Calculated properties

Task: estimate the rev-vdW-DF2 result for MoO2I2* dissociation to MoO2I* + I* on O/Mo(110) with 10.7 O atoms/nm² (surface cell area 1.12 nm²) (remark: this method missed its lab check on clean surfaces' barriers; the layer rearranges into a higher form than its reference, and a lower one may exist; the layer has a lower arrangement that the search missed; the barrier may be far too high, as the path may not begin at the reactant's lowest pose; no saddle was found on the path).
Answer: maximum energy along the proposed path relative to the separately adsorbed products 1.06 eV

Q: What does rev-vdW-DF2 give for the surface reaction O3_ads → O2_ads + O_ads on Ir(111) with 5.8 × 10¹⁴ cm⁻² of preadsorbed O (surface cell area 1.03 nm²) (remark: this method missed its lab check on clean surfaces' barriers; no saddle was found on the path)?
A: The maximum energy along the proposed path relative to the separately adsorbed products is 1.77 eV and the maximum energy along the proposed reaction path, relative to the gas-phase reactant is -2.46 eV.

Task: estimate the rev-vdW-DF2 result for the dissociation of adsorbed O3 into adsorbed O2 and O on Ru(0001) with 1.3 preadsorbed Cp ligands per nm² (surface cell area 1.59 nm²) (remark: this method missed its lab check on clean surfaces' barriers; an adsorbed state may be short-lived; it may split as it lands; no saddle, as the path falls straight to the products; a reactant or product has no intact minimum; further bonds break past the saddle).
Answer: maximum energy along the proposed path relative to the separately adsorbed products 3.19 eV

Task: estimate the RPBE//rev-vdW-DF2 result for the elementary step Al(CH3)3* → Al(CH3)2* + CH3* over the Al/Ni termination of NiAl(110) after deposition of 12.8 Al atoms per nm² (surface cell area 0.94 nm²) (remark: an adsorbed state may be short-lived; the surface itself rearranges; no saddle, as the path falls straight to the products; a reactant or product has no intact minimum).
Answer: maximum energy along the proposed path relative to the separately adsorbed products 0.24 eV

Task: estimate the rev-vdW-DF2 result for the elementary reaction SiH2Cl2* → SiH2Cl* + Cl* on the Si-terminated (111) surface of C54-phase TiSi2 at a preadsorbed Ti coverage of 17.6 nm⁻² (surface cell area 1.36 nm²) (remark: this method missed its lab check on clean surfaces' barriers; the program warned about an electronic state; an adsorbed state may be short-lived; no saddle, as the path falls straight to the products; a reactant or product has no intact minimum; further bonds break past the saddle).
Answer: maximum energy along the proposed path relative to the separately adsorbed products 4.11 eV

Task: estimate the rev-vdW-DF2 result for SiH4* dissociation to SiH3* + H* on Cl/Rh(111) with 4.0 Cl atoms/nm² (surface cell area 1.01 nm²) (remark: this method missed its lab check on clean surfaces' barriers; an adsorbed state may be short-lived; no saddle was found on the path; further bonds break past the saddle).
Answer: maximum energy along the proposed path relative to the separately adsorbed products 1.85 eV

Q: What does rev-vdW-DF2 give for the reaction O2* → 2 O* on Al-terminated RuAl(100) precovered with 16.7 O per nm² (surface cell area 1.07 nm²) (remark: this method missed its lab check on clean surfaces' barriers; the surface itself rearranges; the layer rearranges into a lower form than its reference; the layer has a lower arrangement that the search missed; the barrier may be too high, as the path starts above the reactants' lowest state; counts from the reactant's rearranged layer; the top may be too high, as its layer is in a higher form than the reactant's; no saddle was found on the path)?
A: The maximum energy along the proposed path relative to the separately adsorbed products is 8.27 eV.

Task: estimate the RPBE//rev-vdW-DF2 result for the reaction Si2H6* → SiH3SiH2* + H* on Ni/Si-terminated NiSi(111) precovered with 1.9 acac per nm² (1.54 nm² cell, acac: acetylacetonate) (remark: getting through the layer probably has a higher barrier; no saddle, as the path falls straight to the products).
Answer: maximum energy along the proposed path relative to the separately adsorbed products 1.29 eV and maximum energy along the proposed reaction path, relative to the gas-phase reactant 0.70 eV